DFT results

Within HSE06 on r²SCAN geometries, an O atom (bonded to 3 In and 1 Ga; 3.63 Å from the defect) at interstitial H (charge -1; as a hydroxyl; nearest metals Ga at 2.5 Å, In at 2.6 Å, In at 2.6 Å, Ga at 2.6 Å and In at 3.1 Å) in amorphous In-Ga-Zn oxide (In:Ga:Zn = 3:1:1) (remark: such values missed their lab check; a learned potential made the glass; metals trap two of the electrons, and in HSE06 such forms are almost never as stable as charge +1) is found to have a nuclear quadrupole coupling constant C_Q of ¹⁷O of 4.24 MHz. Within HISS, interstitial O near the a-Al2O3/a-In3GaZn2O8 interface (5.6 Å from interface 1 in a-Al2O3, coordinated by 1 Al and 1 O in the 0 charge state and by 3 Al in the -2 charge state) (remark: one site in one model; a metastable level in HSE06; the defect moves or rebonds away from this site; its depth differs with its charge; the same calculation in HSE06 missed its lab check) is found to have a (0/-1) charge transition level above the a-In3GaZn2O8 VBM of 2.82 eV and a (-1/-2) charge transition level above the a-In3GaZn2O8 VBM of 2.33 eV. the gas-phase ion-pair formation e⁻ + Sc(NH2)(NEtMe)2 → Sc(NH2)(NEtMe)⁻ + NEtMe⁺ (rearranged) + e⁻ was studied in B2GP-PLYP-D3(BJ)//ωB97X-D3(BJ) (remark: not checked against measurements), where its reaction threshold energy from thermochemistry at 0 K equals 8.38 eV. Within HSE06-D3//r²SCAN+rVV10, W(CO)6 adsorbed at the bare (110) facet of InP (undissociated, 0.68 molecules/nm²) (remark: the same calculation in r2SCAN+rVV10 missed its lab check) is found to have a ΔE_ads (negative means binding) of -0.80 eV.